Crystal; Space group; Theory; Mass density [g/cc]; Average nearest-neighbor distance [Å]; Cell parameter a [Å]; Unit-cell parameter b [Å]; c lattice constant [Å]; Average distance from the Si site to its 12 nearest neighbors [Å]
BaCaSiBi; Pmmm; DFT-r2SCAN; 5.504; 3.441; 4.594; 5.124; 5.312; 3.548